* gas-phase reaction SnMe3Cl → SnMe2Cl + Me: a collision-limit estimate on ωB97M(2)//PBE0-D3(BJ) (remark: not checked against measurements) log₁₀ of the upper-bound high-pressure-limit rate coefficient in s⁻¹ at 200 °C -14.0, log₁₀ of the upper-bound high-pressure-limit rate coefficient in s⁻¹ at 300 °C -8.3, log₁₀ of the upper-bound high-pressure-limit rate coefficient in s⁻¹ at 400 °C -4.3
* the gas-phase reaction SbCl2(hmds) → SbCl2 + hmds, hmds: bis(trimethylsilyl)amido: a collision-limit estimate on CCSD(T)//PBE0-D3(BJ) (remark: not checked against measurements) log₁₀ of the upper-bound high-pressure-limit rate coefficient in s⁻¹ at 200 °C -13.6, log₁₀ of the upper-bound high-pressure-limit rate coefficient in s⁻¹ at 300 °C -7.6, log₁₀ of the upper-bound high-pressure-limit rate coefficient in s⁻¹ at 400 °C -3.4
* gas-phase reaction [Al(iBu)3]2 → 2 Al(iBu)3: a collision-limit estimate on PBE0-D3(BJ) (remark: not checked against measurements) log₁₀ of the upper-bound high-pressure-limit rate coefficient in s⁻¹ at 200 °C 12.2
* gas-phase reaction SiPh(NMe2)3 → Si(NMe2)3 + Ph: a collision-limit estimate on ωB97M(2)//PBE0-D3(BJ) (remark: not checked against measurements) log₁₀ of the upper-bound high-pressure-limit rate coefficient in s⁻¹ at 200 °C -28.0, log₁₀ of the upper-bound high-pressure-limit rate coefficient in s⁻¹ at 300 °C -19.5, log₁₀ of the upper-bound high-pressure-limit rate coefficient in s⁻¹ at 400 °C -13.6
* the gas-phase reaction LaCl3(thf) → LaCl3 + THF, thf: tetrahydrofuran: a collision-limit estimate on r2SCAN-D4//PBE0-D3(BJ) (remark: not checked against measurements) log₁₀ of the upper-bound high-pressure-limit rate coefficient in s⁻¹ at 200 °C 4.9, log₁₀ of the upper-bound high-pressure-limit rate coefficient in s⁻¹ at 300 °C 7.3, log₁₀ of the upper-bound high-pressure-limit rate coefficient in s⁻¹ at 400 °C 8.9
* the gas-phase reaction Si(tBu)(OMe)3 → Si(OMe)3 + tBu: a collision-limit estimate on r2SCAN-D4//PBE0-D3(BJ) (remark: not checked against measurements) log₁₀ of the upper-bound high-pressure-limit rate coefficient in s⁻¹ at 200 °C -14.9, log₁₀ of the upper-bound high-pressure-limit rate coefficient in s⁻¹ at 300 °C -8.8, log₁₀ of the upper-bound high-pressure-limit rate coefficient in s⁻¹ at 400 °C -4.5
* gas-phase reaction HfF(NMe2)3 → Hf(NMe2)3 + F: a collision-limit estimate on ωB97M-V//PBE0-D3(BJ) (remark: not checked against measurements) log₁₀ of the upper-bound high-pressure-limit rate coefficient in s⁻¹ at 200 °C -58.5, log₁₀ of the upper-bound high-pressure-limit rate coefficient in s⁻¹ at 300 °C -45.3, log₁₀ of the upper-bound high-pressure-limit rate coefficient in s⁻¹ at 400 °C -36.0
* gas-phase reaction Hf(NEtMe)(OMe)3 → Hf(NEtMe)(OMe)2 + OMe: a collision-limit estimate on r2SCAN-D4//PBE0-D3(BJ) (remark: not checked against measurements) log₁₀ of the upper-bound high-pressure-limit rate coefficient in s⁻¹ at 200 °C -31.9, log₁₀ of the upper-bound high-pressure-limit rate coefficient in s⁻¹ at 300 °C -23.0, log₁₀ of the upper-bound high-pressure-limit rate coefficient in s⁻¹ at 400 °C -16.8
* gas-phase reaction Si(vinyl)(NMe2)3 → Si(NMe2)3 + vinyl: a collision-limit estimate on ωB97M-V//PBE0-D3(BJ) (remark: not checked against measurements) log₁₀ of the upper-bound high-pressure-limit rate coefficient in s⁻¹ at 200 °C -27.6, log₁₀ of the upper-bound high-pressure-limit rate coefficient in s⁻¹ at 300 °C -19.3, log₁₀ of the upper-bound high-pressure-limit rate coefficient in s⁻¹ at 400 °C -13.5
* gas-phase reaction Cu(hfac)(N2) → Cu(hfac) + N2, hfac: hexafluoroacetylacetonato: a collision-limit estimate on ωB97M(2)//PBE0-D3(BJ) (remark: not checked against measurements) log₁₀ of the upper-bound high-pressure-limit rate coefficient in s⁻¹ at 200 °C 6.8, log₁₀ of the upper-bound high-pressure-limit rate coefficient in s⁻¹ at 300 °C 8.6, log₁₀ of the upper-bound high-pressure-limit rate coefficient in s⁻¹ at 400 °C 9.9
* gas-phase reaction PCl2(OSiMe3) → PCl2 + OSiMe3: a collision-limit estimate on PBE0-D3(BJ) (remark: not checked against measurements) log₁₀ of the upper-bound high-pressure-limit rate coefficient in s⁻¹ at 200 °C -25.7, log₁₀ of the upper-bound high-pressure-limit rate coefficient in s⁻¹ at 300 °C -17.8, log₁₀ of the upper-bound high-pressure-limit rate coefficient in s⁻¹ at 400 °C -12.2
* gas-phase reaction Mo(OEt)5 → Mo(OEt)4 + OEt: a collision-limit estimate on ωB97M(2)//PBE0-D3(BJ) (remark: not checked against measurements) log₁₀ of the upper-bound high-pressure-limit rate coefficient in s⁻¹ at 200 °C -14.4, log₁₀ of the upper-bound high-pressure-limit rate coefficient in s⁻¹ at 300 °C -8.2, log₁₀ of the upper-bound high-pressure-limit rate coefficient in s⁻¹ at 400 °C -3.9
* gas-phase reaction Sn(dmap)2 → Sn(dmap) + dmap, dmap: 1-dimethylamino-2-propoxo: a collision-limit estimate on ωB97M(2)//PBE0-D3(BJ) (remark: not checked against measurements) log₁₀ of the upper-bound high-pressure-limit rate coefficient in s⁻¹ at 200 °C -23.0, log₁₀ of the upper-bound high-pressure-limit rate coefficient in s⁻¹ at 300 °C -15.2, log₁₀ of the upper-bound high-pressure-limit rate coefficient in s⁻¹ at 400 °C -9.7
* gas-phase reaction Ag(hfac)(NCMe) → Ag(hfac) + MeCN, NCMe: acetonitrile, hfac: hexafluoroacetylacetonato: a collision-limit estimate on CCSD(T)//PBE0-D3(BJ) (remark: not checked against measurements) log₁₀ of the upper-bound high-pressure-limit rate coefficient in s⁻¹ at 200 °C 5.6, log₁₀ of the upper-bound high-pressure-limit rate coefficient in s⁻¹ at 300 °C 7.6, log₁₀ of the upper-bound high-pressure-limit rate coefficient in s⁻¹ at 400 °C 8.9
* gas-phase reaction Ga(NMe2)2(OiPr) → Ga(NMe2)(OiPr) + NMe2: a collision-limit estimate on PBE0-D3(BJ) (remark: not checked against measurements) log₁₀ of the upper-bound high-pressure-limit rate coefficient in s⁻¹ at 200 °C -11.7, log₁₀ of the upper-bound high-pressure-limit rate coefficient in s⁻¹ at 300 °C -6.2, log₁₀ of the upper-bound high-pressure-limit rate coefficient in s⁻¹ at 400 °C -2.4
* the gas-phase reaction TiF3(OH) → TiF2(OH) + F: a collision-limit estimate on ωB97M(2)//PBE0-D3(BJ) (remark: not checked against measurements) log₁₀ of the upper-bound high-pressure-limit rate coefficient in s⁻¹ at 200 °C -43.7, log₁₀ of the upper-bound high-pressure-limit rate coefficient in s⁻¹ at 300 °C -33.1, log₁₀ of the upper-bound high-pressure-limit rate coefficient in s⁻¹ at 400 °C -25.6